DFT results

Calculations on palladium-site silver (Ag_Pd) (next to 2 Pd, 6 Ru and 4 Ta) in orthorhombic Ta2Ru3Pd3 (Pmmm, orthorhombic) (1 out of 12) with r2SCAN+SOC (remark: doubtful: it includes the strain energy of another functional's geometry) yield a substitutional energy of 1.3 eV.
With r2SCAN+rVV10, we obtain for arsenic-site tellurium (Te_As) in trigonal ordered InP0.25As0.25Sb0.5 (P3m1, trigonal) (1 out of 4) a substitutional energy of 0.4 eV.
With TM, we obtain for rhodium-site iridium (Ir_Rh) in monoclinic Sr3Au2Rh2Ge4 (C2/m, monoclinic) (1 out of 6) (remark: doubtful: it includes the strain energy of another functional's geometry) a substitutional energy of 0.3 eV.
Calculations on germanium-site ruthenium (Ru_Ge) in L12 Ni3Ge (Pm-3m, cubic) (1 out of 8) with SevenNet-0 (machine-learned potential) yield a substitutional energy of 1.4 eV.
With DFT (LDA), we obtain for aluminum-site tin (Sn_Al) in rhombohedral InAlTe3 (R3m, rhombohedral) (1 out of 7) (remark: doubtful: it includes the strain energy of another functional's geometry) a substitutional energy of 0.5 eV.
Calculations on molybdenum-site copper (Cu_Mo) in trigonal MoP (P3m1, trigonal) (1 out of 18) with AM05 (remark: doubtful: it includes the strain energy of another functional's geometry) yield a substitutional energy of 2.6 eV.
Calculations on zinc-site copper (Cu_Zn) in orthorhombic Ba2ZnSi3 (Fmmm, orthorhombic) (1 out of 4) with hybrid DFT (HSE06) (remark: doubtful: it includes the strain energy of another functional's geometry) yield a substitutional energy of -0.2 eV.
With WC, we obtain for titanium-site hafnium (Hf_Ti) (7-fold site) in tetragonal Ti5Se4 (I4/m, tetragonal) (1 out of 15) (remark: doubtful: it includes the strain energy of another functional's geometry) a substitutional energy of 0.3 eV.
With DFT-PBEsol, we obtain for B substituting for N in delta′-NbN (P63/mmc) (1 in 18) a substitutional energy of 1.9 eV.
Calculations on selenium-site chlorine (Cl_Se) (site 1 of 2) in monoclinic SrCa5Se6 (C2/m, monoclinic) (1 out of 18) with DFT (LDA) (remark: doubtful: it includes the strain energy of another functional's geometry) yield a substitutional energy of 0.0 eV.
Calculations on Ta substituting for Sc in Sc2WRh9 (P4/mmm) (1 in 8) with PET-OMat-S (machine-learned potential) yield a substitutional energy of -0.1 eV.
Calculations on Sb substituting for Ta in Ba3Ta4O12 (Im-3m) (1 in 8) with OFR2 (remark: doubtful: it includes the strain energy of another functional's geometry) yield a substitutional energy of 5.2 eV.
With DFT (r2SCAN), we obtain for antimony-site cadmium (Cd_Sb) in orthorhombic Nb5Ge2Sb (Fmmm, orthorhombic) (1 out of 4) a substitutional energy of 1.2 eV.
Calculations on Pb substituting for Sb (site 1 of 2) in SnSb4Te7 (P-3m1) (1 in 12) with hybrid DFT (HSE06) (remark: doubtful: it includes the strain energy of another functional's geometry) yield a substitutional energy of -0.5 eV.
With SevenNet-0 (machine-learned potential), we obtain for iron-site gallium (Ga_Fe) in tetragonal FeCo2Ni (P4/mmm, tetragonal) (1 out of 8) a substitutional energy of -0.2 eV.
Calculations on nitrogen-site boron (B_N) (site 3 of 3) in trigonal Ti6CN5 (P-3m1, trigonal) (1 out of 20) with PET-MAD-S 1.6 (machine-learned potential) yield a substitutional energy of 2.3 eV.
Calculations on germanium-site tin (Sn_Ge) in rhombohedral Ac2GeI2 (R-3m, rhombohedral) (1 out of 7) with MACE-MPA-0 (machine-learned potential) (remark: doubtful: it includes the strain energy of another functional's geometry) yield a substitutional energy of 0.3 eV.
With DFT-PBEsol, we obtain for iron-site chromium (Cr_Fe) in filled skutterudite EuFe4Sb12 (1 out of 8) (remark: not the ground state; doubtful: the cells may be in different spin or electronic states, so their differences needn't come from the stated change) a substitutional energy of 0.6 eV.
Calculations on Sb substituting for Sn in CaLaPt4Sn2 (P-6m2) (1 in 8) with PET-OMat-S (machine-learned potential) yield a substitutional energy of 0.1 eV.
Calculations on C substituting for O (next to 2 Ta) in Sr2TaNb4O9 (P4/mmm) (1 in 18) with DFT (r2SCAN) yield a substitutional energy of 5.3 eV.
Calculations on vanadium-site indium (In_V) in tetragonal zircon BiVO4 (1 out of 6) with optB86b-vdW (remark: doubtful: it includes the strain energy of another functional's geometry) yield a substitutional energy of 7.6 eV.
Calculations on titanium-site hafnium (Hf_Ti) in tetragonal TiMnGa4 (P4/mmm, tetragonal) (1 out of 4) with hybrid DFT (HSE06) yield a substitutional energy of 0.7 eV.
With r2SCAN+SOC, we obtain for germanium-site phosphorus (P_Ge) in orthorhombic Si7C5Ge2 (Imm2, orthorhombic) (1 out of 4) (remark: doubtful: it includes the strain energy of another functional's geometry) a substitutional energy of -1.0 eV.
With DFT (LDA), we obtain for tantalum-site hafnium (Hf_Ta) in tetragonal TaP (I41md, tetragonal) (1 out of 18) (remark: doubtful: it includes the strain energy of another functional's geometry) a substitutional energy of -0.4 eV.
Calculations on selenium-site bismuth (Bi_Se) in a sheet of ScSbSeTe2 (1 out of 4) with DFT-PBEsol yield a substitutional energy of 2.4 eV.
With hybrid DFT (HSE06), we obtain for indium-site gallium (Ga_In) in thortveitite-type In2Si2O7 (1 out of 8) a substitutional energy of -0.2 eV.
Calculations on sulfur-site antimony (Sb_S) in orthorhombic ordered RbCuS0.5Te0.5 (Amm2, orthorhombic) (1 out of 6) with hybrid DFT (HSE06) yield a substitutional energy of 2.4 eV.
Calculations on cadmium-site gallium (Ga_Cd) in orthorhombic Cd2ZnO3 (Imm2, orthorhombic) (1 out of 10) with BEEF-vdW yield a substitutional energy of -2.0 eV.
Calculations on nickel-site silver (Ag_Ni) in cubic AuNiBi (F-43m, cubic) (1 out of 8) with DFT-PBEsol yield a substitutional energy of 0.4 eV.
With rev-vdW-DF2, we obtain for germanium-site antimony (Sb_Ge) in tetragonal HfGeO4 (P-421m, tetragonal) (1 out of 4) (remark: doubtful: it includes the strain energy of another functional's geometry) a substitutional energy of 2.1 eV.
With MACE-MPA-0 (machine-learned potential), we obtain for iron-site osmium (Os_Fe) (site 2 of 4) in cubic Fe13Ge3 (Pm-3m, cubic) (1 out of 26) a substitutional energy of 0.7 eV.
With PET-MAD-S 1.6 (machine-learned potential), we obtain for gallium-site aluminum (Al_Ga) in rhombohedral Sc4Rh2PtGa (R-3m, rhombohedral) (1 out of 4) a substitutional energy of 0.3 eV.